When MgZn2-type Re₂Y is calculated with r2SCAN, the magnetization M is 0.0 μB per atom.

We ran r2SCAN on arsenopyrite (AsFeS) and found that its magnetization M is 0.0 μB per atom.

When RhSbSr [P2₁/c] is calculated with r2SCAN, the magnetization M is 0.0 μB per atom.

We ran r2SCAN on C₂N₃Zr₈ [C2/m] and found that its magnetization M is 0.0 μB per atom.

When Ni₅SbTe₂ [I4/mmm] is calculated with r2SCAN+rVV10, the magnetization M is 0.0 μB per atom.

When CuPdS2 [Pmna] is calculated with r2SCAN+rVV10, the magnetization M is 0.0 μB per atom.

We ran revTPSS on La₂Ni₃Zn [R-3m] and found that its magnetization M is 0.0 μB per atom.

When NbMo2O6 [P42/mnm] is calculated with PBEsol, the magnetization M is 0.0 μB per atom.

When Pb31FeSe32 [Fmm2] is calculated with r2SCAN+rVV10, the magnetization M is 0.0 μB per atom.

When BeGe₂N₄Zn [I-4] is calculated with HSE06, the magnetization M is 0.0 μB per atom.

When ordered Zr₀.₅Ti₁.₅As [I4mm] is calculated with r2SCAN, the magnetization M is 0.0 μB per atom.

We ran r2SCAN+U on GaO₃V [P6₃/mmc] (remark: the magnetic order is undecided) and found that its magnetization M is 0.4 μB per atom.